According to r²SCAN, a Ga atom (bonded to 4 O; 2.76 Å from the defect) at interstitial H (charge -1; as H on metal; nearest metals Ga at 1.5 Å, Ga at 2.5 Å, Ga at 2.8 Å, Ga at 3.0 Å and Ga at 3.1 Å) in amorphous Ga-Zn oxide (Ga:Zn = 2:1) (remark: such values missed their lab check; a learned potential made the glass; usually not the lowest form at this charge) has a C_Q(⁷¹Ga) of 17.5 MHz and an EFG asymmetry parameter η of 0.37. According to HSE06 on r2SCAN geometries, a Ga atom (bonded to 5 O; 3.39 Å from the defect) at an O vacancy holding one H (charge -1; as H on metal; the missing O was bonded to 3 Ga; nearest metals Ga at 1.8 Å, Ga at 1.8 Å, Ga at 2.6 Å, Ga at 3.4 Å and Ga at 3.5 Å) in indium gallium oxide (amorphous, 1 In per 5 Ga) (remark: such values missed their lab check; a learned potential made the glass; metals trap two of the electrons, and in HSE06 such forms are almost never as stable as charge +1; includes a lasting rearrangement of the glass) has a C_Q(⁷¹Ga) of 28.8 MHz. At the HSE06 on r2SCAN geometries level, a Ga atom (with a share of the trapped electrons; neighbours O at 1.95, 2.01, 2.03 and 2.07 Å; nearest metal Ga at 2.54 Å; 1.68 Å from the defect) at an O vacancy (charge 0; the missing O was bonded to 2 Ga; nearest metals Ga at 1.7 Å, Ga at 1.7 Å, Zn at 2.7 Å, Ga at 2.9 Å and Zn at 3.1 Å) in amorphous mixed oxide of indium, gallium and zinc in the atomic proportions 1:4:1 (remark: such values missed their lab check; a learned potential made the glass) shows a C_Q(⁷¹Ga) of -12.3 MHz and an EFG asymmetry parameter η of 0.35. According to HSE06 on r2SCAN geometries, a Ga atom (bonded to 4 O; 3.68 Å from the defect) at an O vacancy holding one H (charge -1; as H on metal; the missing O was bonded to 2 In and 2 Ga; nearest metals In at 1.8 Å, Ga at 2.0 Å, In at 2.1 Å, Ga at 2.5 Å and Ga at 3.7 Å) in amorphous In-Ga oxide (In:Ga = 1:2) (remark: such values missed their lab check; a learned potential made the glass; metals trap two of the electrons, and in HSE06 such forms are almost never as stable as charge +1) has a C_Q(⁷¹Ga) of 11.8 MHz. At the r²SCAN level, a Ga atom (bonded to 4 O; 3.06 Å from the defect) at an O vacancy with one H 2.2 Å away (charge -1; as H on metal; the missing O was bonded to 2 Ga and 1 Zn; the metals nearest to the vacant site are Ga at 1.6 Å, Ga at 1.6 Å, Zn at 2.1 Å, Ga at 3.2 Å and Zn at 3.4 Å) in InGaZnO4 quenched into the amorphous state at 3 K ps⁻¹ (remark: such values missed their lab check; a learned potential made the glass; metals trap two of the electrons, and in HSE06 such forms are almost never as stable as charge +1; the sign means little, as η is near 1) shows a C_Q(⁷¹Ga) of -14.5 MHz and an EFG asymmetry parameter η of 0.92. According to r²SCAN, a Ga atom (bonded to 5 O at 1.87 to 2.08 Å) in Ga2O3 with an amorphous structure (defect-free, quenched sample 8) (remark: such values missed their lab check; a learned potential made the glass) has a C_Q(⁷¹Ga) of 29.7 MHz and an EFG asymmetry parameter η of 0.88. According to HSE06 on r2SCAN geometries, a Ga atom (bonded to 5 O at 1.79 to 2.08 Å) in gallium zinc oxide (amorphous, 5 Ga per 1 Zn) (defect-free, quenched sample 4) (remark: such values missed their lab check; a learned potential made the glass) has a C_Q(⁷¹Ga) of -12.2 MHz. At the HSE06 on r2SCAN geometries level, a Ga atom (bonded to 4 O; to 5 O without the defect; 2.37 Å from the defect) at an O vacancy holding one H (charge +1; as H on metal; the missing O was bonded to 2 In and 2 Ga; nearest metals Ga at 1.9 Å, Ga at 2.4 Å, In at 2.4 Å, In at 2.8 Å and In at 3.4 Å) in amorphous mixed oxide of indium, gallium and zinc in the atomic proportions 2:3:1 (remark: such values missed their lab check; a learned potential made the glass) shows a C_Q(⁷¹Ga) of 15.5 MHz. At the HSE06 on r2SCAN geometries level, a Ga atom (bonded to 4 O; 3.17 Å from the defect) at interstitial H (charge +1; as a hydroxyl; nearest metals In at 2.5 Å, Zn at 2.5 Å, Zn at 2.8 Å, In at 2.9 Å and In at 3.0 Å) in amorphous mixed oxide of indium, gallium and zinc in the atomic proportions 3:2:1 (remark: such values missed their lab check; a learned potential made the glass) shows a C_Q(⁷¹Ga) of 16.7 MHz. According to HSE06 on r2SCAN geometries, a Ga atom (bonded to 4 O; 3.65 Å from the defect) at an O vacancy (charge +2; the missing O was bonded to 2 Ga and 1 Zn; nearest metals Ga at 1.9 Å, Zn at 2.0 Å, Ga at 2.7 Å, Ga at 3.3 Å and Zn at 3.4 Å) in gallium zinc oxide (amorphous, 1 Ga per 1 Zn) (remark: such values missed their lab check; a learned potential made the glass) has a C_Q(⁷¹Ga) of -15.7 MHz.